First-principles data

[LDA] NaMg2AlSe4 in I-42m (remark: doubtful): hole mass (harmonic mean over directions) = 0.507 m_e
[r2SCAN] B8C4Se3S in C2: hole mass (harmonic mean over directions) = 0.328 m_e, median energy of the optical transitions = 7.159 eV, energy of mixing from B2CS and B2CSe in the I-42d structure = 11.22 meV/atom
[rVV10] Ga4TeSeS2 in Pm: hole mass (harmonic mean over directions) = 0.232 m_e, shear modulus (Hill average) = 16.85 GPa, Young's modulus (Hill average) = 42.43 GPa, Poisson's ratio (Hill average) = 0.259
[LDA] SbBO3 in P-1, 2D slab, 1 layer: hole mass (harmonic mean over directions) = 0.862 m_e
[rev-vdW-DF2] In6TeS3Se2 in Cm: hole mass (harmonic mean over directions) = 0.121 m_e
[MS-B86bl] MoPt2S5Te in Cm: hole mass (harmonic mean over directions) = 0.909 m_e
[r2SCAN] SrMg5P4 in P-3m1: hole mass (harmonic mean over directions) = 0.364 m_e
[rSCAN] Rb2GeClI3 in Immm: hole mass (harmonic mean over directions) = 0.146 m_e
[HISS] MgZn2V2O8 in C2/m: hole mass (harmonic mean over directions) = 1.340 m_e, shear modulus (Hill average) = 60.73 GPa, Young's modulus (Hill average) = 158.6 GPa, highest zone-centre vibration of the computed cell = 936.7 cm⁻¹, energy of mixing from Mg3V2O8 and Zn3V2O8 in the R-3m structure = -1.637 meV/atom, Poisson's ratio (Hill average) = 0.306
[r2SCAN] Cu2SiTe3 in Fdd2: hole mass (harmonic mean over directions) = 0.166 m_e
[r2SCAN] Cs2H4AsPO8 in C2 (remark: doubtful): hole mass (harmonic mean over directions) = 5.729 m_e
[revTPSS] HfGeO4 in I41/amd: hole mass (harmonic mean over directions) = 2.310 m_e
[r2SCAN] Zn2CdHgAs8 in C222 (remark: doubtful: the gap is so narrow that the bands may be inverted): hole mass (harmonic mean over directions) = 0.656 m_e
[PBEsol] ZnCd3SSeTe2 in Pm: hole mass (harmonic mean over directions) = 0.153 m_e, energy of mixing from Cd4SSeTe2 and Zn4SSeTe2 in the Amm2 structure = 11.37 meV/atom
[BLYP] SrY2O4 in Fd-3m: hole mass (harmonic mean over directions) = 1.579 m_e
[LDA] SnAu2F8 in P-1, 2D slab, 1 layer (remark: doubtful): hole mass (harmonic mean over directions) = 7.505 m_e